First-principles data

With harmonic transition-state theory on RPBE//rev-vdW-DF2, we obtain for CH₂CCHCCH* dissociation to CH₂CCHCC* + H* on the NiAl(110) surface exposing both Al and Ni a 200 °C forward rate constant, log10(k/s⁻¹) of 3.4, a 300 °C forward rate constant, log10(k/s⁻¹) of 5.1, a 400 °C forward rate constant, log10(k/s⁻¹) of 6.3, a log10 of the reverse reaction rate per site in s⁻¹ at unit coverages and 300 °C of 6.6 and a log10 of the reaction probability per incident gas molecule at 300 °C of -1.7. With r2SCAN+rVV10, we obtain for the etch step (*O)TiF3 + HF(g) → *OH + TiF4(g) (HF breaking the last Ti-O back bond; once the site has reacted with 2 HF; Ti in place of the reacting Si atom; the site also has a dative bond to *OH) on α-cristobalite SiO₂ cut along the (101) plane and hydroxylated to 4.9 Q³ Si–OH groups per nm² (1.63 nm² surface cell) (remark: charges from the smooth valence density) a Bader charge of the reacting Ti atom at the transition state of 2.43 e, a Bader charge of the reacting F atom at the transition state of -0.77 e and a Bader charge of the reacting H atom at the transition state of 0.70 e. With r2SCAN-D4//PBE0-D3(BJ), we obtain for the gas-phase reaction InMe2(NEt2) → InHMe2 + EtN=CHMe (remark: not checked against measurements) a ΔH_298K for the reaction of 91.0 kJ/mol. With DFT-r2SCAN, we obtain for a Ga atom (bonded to 5 O; to 4 O without the defect; 2.45 Å from the defect) at interstitial H (charge -1; as a hydroxyl; nearest metals Ga at 2.4 Å, Ga at 2.6 Å, Zn at 2.9 Å, In at 2.9 Å and Zn at 3.0 Å) in InGaZnO₄ in the amorphous state (remark: such values missed their lab check; a learned potential made the glass; it may ionize in a larger cell; metals trap two of the electrons, and in HSE06 such forms are almost never as stable as charge +1; includes a lasting rearrangement of the glass) a NQCC C_Q for Ga-71 of -20.3 MHz and an EFG tensor asymmetry of 0.36. Calculations on RuCp adsorbed on Ru(10-15) with rev-vdW-DF2 (remark: this method missed its lab check) yield an energy of formation from Ru(s), CH₄(g) and H₂(g) of 3.43 eV. Calculations on a C atom (bonded to 3 H and C) of intact adsorbed EtSH on clean (-111)-oriented monoclinic HfO₂ surface (adsorption density 0.76 nm⁻²) with PBEsol ΔSCF on r2SCAN+rVV10 geometries (remark: not checked against measurements; at best metastable, as a reacted form is lower) yield a C 1s ΔBE vs. C bonded to 3 H and C in EtSH gas of -0.74 eV. Calculations on the reaction GeH3* → GeH2* + H* (decomposition of an adsorbed fragment; the group's H moves to a surface Ge atom that is bonded to its site, and its Ge atom bonds to a surface Ge atom that is bonded to its site) at neighbouring atoms of two dimers in one row (Ge-GeH3 and Ge-H) on Ge(001) 2×1 surface without co-adsorbates (2.56 nm² surface cell) with r2SCAN+rVV10 (remark: not checked against measurements) yield an energy of reaction to the product, lowest-energy site found of -0.38 eV. With ωB97M-V//ωB97X-D3(BJ), we obtain for the gas-phase ion-pair formation e⁻ + HfMeF → HfMe⁺ + F⁻ + e⁻ (remark: not checked against measurements; the spin-orbit correction may lower a closed shell slightly too much; spin-contaminated) a thermochemical threshold at 0 K of 9.84 eV. With r2SCAN+rVV10, we obtain for the reaction BH2* → BH* + H* (decomposition of an adsorbed fragment; the group's H moves to a surface Si atom that is three or more bonds from its site, and its B atom bonds to a surface Ge atom that is bonded to its site) at the two atoms of one dimer (Ge-BH2 and Ge-H) on Si(001) 2×1 surface without co-adsorbates (2.36 nm² surface cell) (remark: the surface rearranged as it relaxed) a transition-state interatomic distance of the H–Si bond made in the reaction of 1.66 Å, a transition-state interatomic distance of the B–Ge bond made in the reaction of 2.05 Å, a TS bond length of the B–H bond that is cleaved of 1.86 Å and a lower-bound estimate of the transition structure's imaginary frequency of 846 cm-1. With RPBE, we obtain for Sn5 cluster on W(110) (adsorbed without reacting with the surface) (remark: the same calculation in r2SCAN+rVV10 missed its lab check) an energy of the heaped or upright form less the flat-lying form of 1.20 eV. With PBE0-D3(BJ)//ωB97X-D3(BJ), we obtain for the gas-phase dissociative ionization e⁻ + Rh(iPr-amd)(CO) → Rh(iPr-amd) + CO⁺ + 2 e⁻ (iPr-amd: N,N'-diisopropylacetamidinato) (remark: not checked against measurements; a ground state's spin is unsure) a thermochemical threshold at 0 K of 16.50 eV. With scalar-relativistic PBE0, we obtain for the isolated neutral Be–Os diatomic system (lowest-lying state found, measured from the free-atom dissociation limit) (remark: not checked against measurements; lacks spin-orbit coupling, which matters here) an interatomic potential at 0.7 Å of 158.1 eV, an interatomic potential at 0.8 Å of 94.10 eV, an interatomic potential at 0.9 Å of 56.69 eV, an interatomic potential at 1 Å of 34.92 eV, an interatomic potential at 1.1 Å of 21.45 eV and an interatomic potential at 1.2 Å of 13.14 eV. With HSE06-D3(BJ)//r2SCAN+rVV10, we obtain for the reaction AlCl3(py)* + 3 H* (on O) → Al vacancy holding 3 H + AlCl3(py)(g) (py = pyridine) at a top Al atom (originally bonded to 3 O) on bare α-Al2O3(0001) (1.37 nm² cell) (remark: not checked against measurements; a state may be metastable) an energy change on desorption of the etch product of 2.60 eV. Calculations on the reaction PtO(OH)₂(g) → PtO(OH)(g) + OH(g) with B2GP-PLYP-D3(BJ)//ωB97X-D3(BJ) (remark: not checked against measurements; spin-contaminated) yield a D_0 of 2.65 eV. Calculations on Ge on Si's site in beta-Si3N4 (P63/m) (net spin 1 μB at charge -1 and 0 μB at charge -2) with HISS (remark: one charge is never the lowest (negative U); it has rearranged away from the named sites; one vibration describes it poorly; such values missed their lab check) yield a mean number of phonons emitted (Huang–Rhys factor) on relaxing in charge state -1 from the charge -2 geometry of 46, an effective harmonic phonon energy of the q = -1 potential energy curve in the -1/-2 configuration coordinate diagram of 38 meV, a mean number of phonons emitted (Huang–Rhys factor) on relaxing in charge state -2 from the charge -1 geometry of 100, an effective harmonic phonon energy of the q = -2 potential energy curve in the -1/-2 configuration coordinate diagram of 27 meV and a PL FWHM (0 K, hole capture, initial charge -2) of 0.50 eV. With transition-state theory with Eckart tunneling on CCSD(T)//ωB97X-D3(BJ), we obtain for the gas-phase conversion of Al(CH₃)₃ to Al(CH₃O)(CH₃)₂ via protonolysis by CH₃OH with release of CH₄ (remark: the same calculation in ωB97M-V missed its lab check on rates; overstated, as the saddle lies below the reactants) a common logarithm of the high-pressure limiting rate coefficient in cm³ molecule⁻¹ s⁻¹ at 100 °C of -12.0, a common logarithm of the high-pressure limiting rate coefficient in cm³ molecule⁻¹ s⁻¹ at 200 °C of -12.4, a common logarithm of the high-pressure limiting rate coefficient in cm³ molecule⁻¹ s⁻¹ at 300 °C of -12.6 and a common logarithm of the high-pressure limiting rate coefficient in cm³ molecule⁻¹ s⁻¹ at 400 °C of -12.7. Calculations on Ba on Ga's site in β-Ga2O3 (C2/m) (on the 4i site with 4 O neighbours at a mean 1.85 Å) with DFT-HSE06 (remark: a further charge may be stable; not checked against measurements) yield a maximum stable charge state, q_max of 2 e and a lower limit of the stable charge states of -1 e. Calculations on a Zn atom (bonded to 4 O; 3.81 Å from the defect) at interstitial H (charge -1; as H on metal; nearest metals Ga at 1.6 Å, In at 2.2 Å, Zn at 2.5 Å, In at 3.4 Å and Ga at 3.5 Å) in a-InGaZnO (In:Ga:Zn = 1:1:4) with DFT-r2SCAN (remark: not checked against measurements; a learned potential made the glass; usually not the lowest form at this charge; includes a lasting rearrangement of the glass; without the cell's charged background, about 0.2 eV higher per unit of positive charge; with the core hole its sign may differ) yield an initial-state chemical shift of the Zn 1s binding energy from its mean in the defect-free film of -0.20 eV and an initial-state ΔBE(Zn 1s) vs. the same atom without the defect of -0.04 eV. With optB88-vdW//r2SCAN+rVV10, we obtain for the reaction Hf(OtBu)4 → Hf(OtBu)3* + OtBu* (Hf(OtBu)4 = tetrakis(tert-butoxo)hafnium) on hydroxylated monoclinic ZrO2(-111), with 4.5 bridging OH per nm² (1.33 nm² cell) (remark: r2SCAN+rVV10 missed its lab check on barriers; a lower path may exist; crowded by its periodic images; the saddle may be that of another motion) an apparent activation energy relative to the separated reactants of -1.60 eV. With rev-vdW-DF2, we obtain for CH₃C(O)CC(CH)O* → CH₂C(O)CC(CH)O* + H* on Ir(211) (remark: this method missed its lab check) a forward activation barrier from the adsorbed reactant of 0.71 eV. With B3LYP-D4/C-PCM with no outer waters, we obtain for aqueous-phase [Co(NH₃)₂(H₂O)₄]3+ (singlet state, octahedral geometry) a maximum harmonic vibrational wavenumber of 3776 cm-1. With r2SCAN-D4//ωB97X-D3(BJ), we obtain for the gas-phase dissociative ionization e⁻ + ScCl3(NCMe) → ScCl3⁺ + MeCN + 2 e⁻ (NCMe: acetonitrile) (remark: not checked against measurements) a thermochemical threshold at 0 K of 12.04 eV. With DD-r2SCAN, we obtain for an yttrium interstitial (Yᵢ) in diamond cubic silicon (μ_tot(q = +1) = 2 μB, μ_tot(q = 0) = 3 μB) (remark: the spin is unsure; such values missed their lab check) a Franck–Condon relaxation energy in charge state +1 after a vertical transition from charge state 0 of 0.06 eV, a mean number of phonons emitted (Huang–Rhys factor) on relaxing in charge state +1 from the charge 0 geometry of 2.2, an effective harmonic phonon energy of the q = +1 potential energy curve in the +1/0 configuration coordinate diagram of 28 meV, a Franck–Condon relaxation energy in charge state 0 after a vertical transition from charge state +1 of 0.05 eV, a mean number of phonons emitted (Huang–Rhys factor) on relaxing in charge state 0 from the charge +1 geometry of 2.0 and an effective harmonic phonon energy of the q = 0 potential energy curve in the +1/0 configuration coordinate diagram of 27 meV. With ωB97M-V//ωB97X-D3(BJ), we obtain for the gas-phase dissociative ionization e⁻ + SnEtCl → SnCl⁺ + C2H5 + 2 e⁻ (remark: not checked against measurements) a thermochemical threshold at 0 K of 9.31 eV. Calculations on Zn at the Σ9 symmetric tilt boundary with GB plane (221) and tilt axis [1-10] in bcc Mo (1 solute atom per 0.89 nm²) with DFT-r2SCAN (remark: this method missed its lab check) yield an E_seg at the most favorable segregation site, relative to a substitutional site in bulk Mo (negative if bound) of -1.03 eV. With ωB97M-V//r2SCAN+rVV10, we obtain for the reaction Hf* + CO(g) → Hf(CO)* at a top Hf atom (originally bonded to 6 F) on HfF₄ (amorphous) (1.39 nm² surface cell) (remark: not checked against measurements; one site of one small amorphous model) a ΔE_rxn for the ligand-uptake step of -0.48 eV. With ωB97X-D3(BJ), we obtain for the gas-phase encounter complex of CH₃CH₂OH and SiCl(OSiH₃)₃ leading to HCl and Si(OSiH₃)₃(OCH₂CH₃) (singlet; second reactant: a molecular model of a chloride; surface modeled: silica) a d(Si–O) for the bond formed by the reaction of 3.12 Å and a silicon-oxygen bond order from Mayer analysis for the bond that the reaction forms of 0.00. Calculations on B on Al's site in wurtzite AlN (P63mc) (neutral, averaged over directions) with PBEsol (partly with r2SCAN force constants) + T-matrix and Boltzmann transport (remark: the same calculation in r2SCAN missed its lab check) yield a 300 K lattice thermal conductivity at a defect density of 1E17 cm-3 of 312 W/(m·K), a κ_lat(300 K) at a defect concentration of 1×10¹⁸ cm⁻³ of 311 W/(m·K), a lattice thermal conductivity at room temperature for a defect concentration of 1 × 10¹⁹ cm⁻³ of 300 W/(m·K), a lattice thermal conductivity at room temperature for a defect concentration of 1 × 10²⁰ cm⁻³ of 233 W/(m·K) and a phononic thermal conductivity at room temperature with 1 × 10²¹ defects per cubic centimetre of 117 W/(m·K). Calculations on a phosphorus interstitial (Pᵢ) in monoclinic ordered Hf₀.₅Zr₀.₅O₂ (No. 4) (ordered alloy) with DD-RSH-CAM (remark: a lower state may be missing; this method missed its lab check) yield a maximum stable charge state, q_max of 5 e. With ωB97M-V//ωB97X-D3(BJ), we obtain for gaseous NiCl2(OMe2) (name: dichloro(dimethyl ether)nickel) a ground-state multiplicity of 3. With r2SCAN ΔSCF, we obtain for a fluorine atom occupying an oxygen lattice site (F_{O}) in rutile titanium dioxide (No. 136) (charge +1, atom: Ti with 5 O at 1.84 to 1.94 Å and 1 F at 2.11 Å, 2.1 Å from the defect) (remark: such values missed their lab check, which had only other elements) a Ti 2p core-level shift relative to the perfect crystal of -0.05 eV, an initial-state contribution to the Ti 2p core-level shift relative to the perfect crystal of -0.10 eV and a core-hole screening component of the titanium 2p XPS chemical shift vs. the defect-free crystal of 0.05 eV. Calculations on the solution-phase reaction CH₃C(O)OOH + Ge(OH)(GeH₃)₂(SiH₃) → CH₃COOH + Ge(OH)(GeH₃)₂(OSiH₃) (solvent: water) (non-ionized species at 1 mol·L⁻¹ in pure water, solvent not modeled explicitly) with LC-ωPBE-D3(BJ)/SMD//B3LYP-D4 (remark: checked against only a few measurements) yield a free energy of reaction ΔGr (T = 25 °C) of -441.3 kJ/mol.